First-principles data

Bi₂Mg₄O₉ (bismuth magnesium oxide) (P3̄c1, trigonal)
functional: r2SCAN, quasi-harmonic to first order
mean linear thermal expansion at 300 K by r2SCAN: 8.5 10⁻⁶/K
mean linear thermal expansion from 300 to 1000 K by r2SCAN: 10.4 10⁻⁶/K
mean Grüneisen parameter at 300 K by r2SCAN: 1.25
thermal pressure coefficient at 300 K by r2SCAN: 3.45 MPa/K

Mg₃MoO₆ (magnesium molybdenum oxide) (R3, rhombohedral)
functional: r2SCAN, quasi-harmonic to first order
mean linear thermal expansion at 300 K by r2SCAN: 9.6 10⁻⁶/K
mean linear thermal expansion from 300 to 1000 K by r2SCAN: 11.4 10⁻⁶/K
mean Grüneisen parameter at 300 K by r2SCAN: 1.42
thermal pressure coefficient at 300 K by r2SCAN: 4.12 MPa/K

Nb3Si2 (P4/mbm)
functional: r2SCAN, quasi-harmonic to first order
mean linear thermal expansion at 300 K by r2SCAN: 6.5 10⁻⁶/K
mean linear thermal expansion from 300 to 1000 K by r2SCAN: 7.1 10⁻⁶/K
mean Grüneisen parameter at 300 K by r2SCAN: 1.67
thermal pressure coefficient at 300 K by r2SCAN: 3.86 MPa/K

Mn2CrO4 (C2/c)
functional: r2SCAN, quasi-harmonic to first order
mean linear thermal expansion at 300 K by r2SCAN: 4.9 10⁻⁶/K
mean linear thermal expansion from 300 to 1000 K by r2SCAN: 6.3 10⁻⁶/K
mean Grüneisen parameter at 300 K by r2SCAN: 0.86
thermal pressure coefficient at 300 K by r2SCAN: 2.50 MPa/K